Formula	Space group	System	Functional	Remark	Specific surface energy [J m-2]
tetragonal Zr4CoAg(110) slab	P4/mmm, No. 123	9.0 Å slab	r²SCAN	doubtful: it includes the strain energy of another functional's geometry	1.82
hexagonal Mg3Hf3Zr(0001) slab	P6_3/m, No. 176	7.4 Å slab	PET-MAD-S 1.6 (machine-learned potential)	-	1.45
Hf2NiAg3	P4mm	(110) surface, 9.7 Å film	PBEsol	-	1.58
trigonal Zn2InSb2(11-20) slab	P-3m1, No. 164	4.3 Å slab	HSEsol+SOC	doubtful: it includes the strain energy of another functional's geometry	0.43
monoclinic Sc6SbSe5(010) slab	C2/m, No. 12	17.4 Å slab	HSE12s	doubtful: it includes the strain energy of another functional's geometry	0.81
hexagonal ScZrCu4Ga2(11-20) slab	P-6m2, No. 187	6.2 Å slab	LDA	doubtful: it includes the strain energy of another functional's geometry	1.98
tetragonal TaAl(101) slab	I4_1/amd, No. 141	10.7 Å slab	SCAN+rVV10	doubtful: it includes the strain energy of another functional's geometry	2.38
orthorhombic Ca2PtAu(010) slab	Amm2, No. 38	3.9 Å slab	LDA	doubtful: it includes the strain energy of another functional's geometry	0.93
tetragonal Pd8Sn(110) slab	I4/mmm, No. 139	5.9 Å slab	TM	doubtful: it includes the strain energy of another functional's geometry	2.07
orthorhombic SrCuO2(100) slab	-	8.9 Å slab	r²SCAN	-	1.11
rhombohedral MgAg3Ga3(10-11) slab	R-3, No. 148	12.2 Å slab	r²SCAN	-	0.84
monoclinic ordered La2Br2.5Cl0.5(010) slab	C2/m, No. 12	4.0 Å slab	WC	doubtful: it includes the strain energy of another functional's geometry	0.54
tetragonal ZrCoCu2(100) slab	I4/mmm, No. 139	5.4 Å slab	HSE06	doubtful: it includes the strain energy of another functional's geometry	1.35
rhombohedral Ca4Pt3(10-11) slab	R-3m, No. 166	8.3 Å slab	r2SCAN+SOC	doubtful: it includes the strain energy of another functional's geometry	0.92
BaPdNiGa	R3m	(11-20) surface, 8.6 Å film	PBEsol	-	0.99
monoclinic IrRhAl4(010) slab	C2/m, No. 12	7.1 Å slab	MACE-MPA-0 (machine-learned potential)	-	1.78
monoclinic Sc5GeS5(010) slab	C2/m, No. 12	7.8 Å slab	LDA	doubtful: it includes the strain energy of another functional's geometry	0.81
tetragonal Sc3TiIr4(110) slab	P4/mmm, No. 123	10.9 Å slab	HISS	doubtful: it includes the strain energy of another functional's geometry	2.30
tetragonal Zr4RuRh(101) slab	P4/mmm, No. 123	6.2 Å slab	optB88-vdW	doubtful: it includes the strain energy of another functional's geometry	2.01
TaPt8	I4/mmm	(001) surface, 7.8 Å film	PET-OMat-S (machine-learned potential)	-	2.15
hexagonal strontium telluride(10-10) slab	P6_3/mmc, No. 194	11.9 Å slab	PBEsol	-	0.49
Y3Cu4Si2	C2/m	(001) surface, 15.3 Å film	r²SCAN	doubtful: the cells may differ in a second way, such as a distortion that only some of them made, so their differences needn't come from the stated change	1.22
monoclinic TiMo8(100) slab	C2/m, No. 12	6.0 Å slab	SG4	doubtful: it includes the strain energy of another functional's geometry	3.55
orthorhombic RbCu2I3(001) slab	Pnma, No. 62	16.6 Å slab	HSE12s	doubtful: it includes the strain energy of another functional's geometry	0.09
orthorhombic CaNi2P4(100) slab	Fddd, No. 70	6.4 Å slab	HISS	doubtful: it includes the strain energy of another functional's geometry	0.96
monoclinic strontium pyrophosphate(110) slab	C2/m, No. 12	5.7 Å slab	HSE06	-	0.64
monoclinic BaVAs2O8(100) slab	C2/m, No. 12	8.2 Å slab	HSE06	doubtful: it includes the strain energy of another functional's geometry	0.95
hexagonal Sc4C2SbTe(11-20) slab	P-6m2, No. 187	6.9 Å slab	r2SCAN+SOC	doubtful: it includes the strain energy of another functional's geometry	1.10
wolframite-type scandium niobate(010) slab	P2/c, No. 13	11.3 Å slab	HSE06	doubtful: the cells may differ in a second way, such as a distortion that only some of them made, so their differences needn't come from the stated change	0.85
tetragonal Mg4ScRh5(110) slab	P4/mmm, No. 123	8.8 Å slab	r2SCAN+SOC	doubtful: it includes the strain energy of another functional's geometry	1.73
monoclinic CuVO3(010) slab	Cm, No. 8	9.4 Å slab	SevenNet-l3i5 (machine-learned potential)	-	0.60
MoB-type tungsten monoboride(100) slab	-	4.7 Å slab	HSEsol	doubtful: it includes the strain energy of another functional's geometry	4.20